Computed values

DFT-HSE06 predicts that the (11-20) surface of hexagonal ScLuLa2O6 (P-6m2) (5.6 Å film) has a surface energy of 1.05 J/m².
rSCAN predicts that the (10-11) surface of hexagonal La2O3 (P-3m1) (8.9 Å film) (remark: doubtful: it includes the strain energy of another functional's geometry) has a surface energy of 1.22 J/m².
PET-OMat-S (machine-learned potential) predicts that the (100) surface of FeIr2Ni8 (C2/m) (12.3 Å film) has a surface energy of 2.88 J/m².
DFT-PBEsol predicts that the (110) surface of tetragonal Ag4LaBa3 (P4/mmm) (8.3 Å film) has a surface energy of 0.57 J/m².
PBEsol+SOC gives the (110) surface of FeN4 (P-1) (3.6 Å film) (remark: doubtful: it includes the strain energy of another functional's geometry) a surface energy of -0.10 J/m².
SevenNet-l3i5 (machine-learned potential) gives the (010) surface of monoclinic TaLi3O4 (C2/m) (6.1 Å film) a surface energy of 1.01 J/m².
DFT-HSE06 gives the (100) surface of tetragonal CoFe3 (P4/nmm) (7.0 Å film) (remark: doubtful: it includes the strain energy of another functional's geometry) a surface energy of 2.35 J/m².
DFT-r2SCAN gives the (110) surface of Hf5Fe4Cu (P4/mmm) (8.7 Å film) (remark: doubtful: the cells may be in different spin or electronic states, so their differences needn't come from the stated change) a surface energy of 2.04 J/m².
DFT-r2SCAN gives the (110) surface of cubic Zn2AgZr (Fm-3m) (4.5 Å film) a surface energy of 1.25 J/m².
DFT-HSE06 predicts that the (001) surface of orthorhombic Al2CoY (Cmcm) (7.0 Å film) (remark: doubtful: it includes the strain energy of another functional's geometry) has a surface energy of 1.66 J/m².
optB88-vdW gives the (010) surface of orthorhombic CoZr2Si (Pmc21) (5.3 Å film) (remark: doubtful: it includes the strain energy of another functional's geometry) a surface energy of 2.32 J/m².
DFT-r2SCAN gives the (100) surface of tetragonal NiScC2 (P4/nmm) (10.0 Å film) a surface energy of 2.21 J/m².